| Formula | Case | Theory | Remark | Result |
|---|---|---|---|---|
| free-standing wurtzite (P6_3mc) GaN(0001) slab with 7 cation layers | 2×2 supercell, 3 × (OH⁻ on the +P face, H⁺ on the −P face), 1 Sc_Ga per 35 Å² cell in the outermost −P cation layer | LDA on r2SCAN+rVV10 geometries | not checked against measurements | solution energy (taking up rock-salt ScN and giving off wurtzite GaN) 1.275 eV per Sc |
| a free-standing (001) film of 6 cation layers cut from polar orthorhombic (Pca21) Hf0.5Zr0.5O2 | polar axis c, Hf and Zr in alternate planes, 1×2 cell, with 2 × (OH⁻ added on the positive face and H⁺ added on the negative face), doped with 2 Sc for Hf and 1 O vacancy per 53 Å² cell, dopants in the outermost cation layer at the polarization's negative face | one-shot HSE06 on r2SCAN+rVV10 orbitals and geometries | not checked against measurements | solution energy (taking up bixbyite Sc2O3 and giving off monoclinic HfO2) -0.235 eV per Sc |
| a free-standing (001) film of 6 cation layers cut from monoclinic (P21/c) HfO2 | 2×1 cell, bare, doped with 2 Sc for Hf and 1 O vacancy per 53 Å² cell, dopants in the second cation layer | LDA on r2SCAN+rVV10 geometries | not checked against measurements | solution energy (taking up bixbyite Sc2O3 and giving off monoclinic HfO2) 0.635 eV per Sc; change on doping in the vacuum-level step (face near the dopants minus far face) -0.39 eV |